Simulation summary

Crystal & Space group & Theory & Remark & Highest Γ-point phonon frequency [cm⁻¹] \\
\hline
CaSrCrSnO6 & F-43m & MACE-MPA-0 (machine-learned potential) & without LO-TO splitting & 756 \\